DFT results

[PBEsol0] rock-salt ZnO [Fm-3m] (remark: doubtful: the result may have an error that comes from the set-up or the analysis): Young's modulus (Hill average) = 213.0 GPa, elastic constant C11 = 255.1 GPa, elastic constant C12 = 129.9 GPa [experimental value: ZnO (P63mc): Young's modulus 124 GPa (298 K)]